Calculated properties

Calculations on a bilayer of SnSSe (S-Sn-Se from the bottom) on GaSe midway between AbbA BcA and AbbA CaB stacking (stacking listed bottom to top, anions in uppercase, layers strained to a common in-plane lattice constant) with optB86b-vdW (remark: not checked against measurements) yield an electrostatic potential difference (vacuum above minus vacuum below) of 211.4 mV.

Calculations on a bilayer of GaSe-type Ga2SSe (Se-Ga-Ga-S from the bottom) on GaS midway between AbbA BaaB and AbbA CbbC stacking (stacking listed bottom to top, anions in uppercase, layers strained to a common in-plane lattice constant) with HSE06-D3(BJ) on r2SCAN+rVV10 geometries (remark: not checked against measurements) yield an electrostatic potential difference (vacuum above minus vacuum below) of -215.7 mV.